The (100) surface plane of Hf3Zr2Mn (Cmmm) (9.7 Å film) was studied in TM (remark: doubtful: it includes the strain energy of another functional's geometry), where its surface energy equals 1.99 J/m².
Within HSE12s, the (10-10) surface plane of Rb2LiTiCl6 (P-3m1) (12.1 Å film) is found to have a surface energy of 0.09 J/m².
The (101) surface plane of La2Cu2Ga (P4/mbm) (7.0 Å film) was studied in r²SCAN, where its surface energy equals 1.01 J/m².
The (10-10) surface of MgSc2B6 (P6/mmm) (14.0 Å film) was studied in vdW-DF-cx (remark: doubtful: it includes the strain energy of another functional's geometry), where its surface energy equals 3.20 J/m².
The (110) surface plane of Ti3Nb2Ru5 (P2/m) (5.6 Å film) was studied in HISS (remark: doubtful: it includes the strain energy of another functional's geometry), where its surface energy equals 3.08 J/m².
The (11-20) surface plane of Pb2CGe (R3m) (6.1 Å film) was studied in r²SCAN, where its surface energy equals -0.13 J/m².
Within r²SCAN+D3(BJ), the (010) surface plane of ScNbO4 (C2/c) (10.5 Å film) (remark: doubtful: the cells may differ in a second way, such as a distortion that only some of them made, so their differences needn't come from the stated change) is found to have a surface energy of 1.30 J/m².
The (110) surface plane of ScHfIr2 (P4/mmm) (11.0 Å film) was studied in HISS (remark: doubtful: it includes the strain energy of another functional's geometry), where its surface energy equals 2.28 J/m².